Calculated properties

With DFT (r2SCAN), we obtain for RbPt2S3 (R-3m) a bulk over shear modulus of 2.12, a longitudinal sound speed of 3.02 km/s, a transverse sound speed of 1.62 km/s, a mean sound speed of 1.81 km/s, a Debye temperature of 186 K and a minimum lattice thermal conductivity of 0.41 W/(m K). Calculations on CaFeMnP2 (I-4m2, #119) with DFT (r2SCAN) yield an interband ε2 (0.5 eV) of 22, an interband ε2 (0.75 eV) of 18, an interband ε2 (1 eV) of 18, an interband ε2 (1.25 eV) of 16, an interband ε2 (1.5 eV) of 17 and an interband ε2 (2 eV) of 18.